When a (001)-oriented RhKGe surface (Pnma, no. 62) is calculated with r²SCAN, the surface energy is 0.19 J/m². When a (10-10)-oriented Al3Mo2Zr3B surface (P6_3/mcm, no. 193) is calculated with r²SCAN, the surface energy is 1.98 J/m².